Simulation summary

## clean AlAs(110) surface, neutral S atom on As's site, 1.36 nm² supercell
r²SCAN+rVV10 results
top-layer S Bader charge: -1.67 e
Bader charge of the S atom in the second atomic layer: -1.72 e
Bader atomic charge of S in layer 3: -1.69 e
QTAIM charge of the S atom in the fourth atomic layer: -1.68 e
sixth-layer S Bader charge: -1.68 e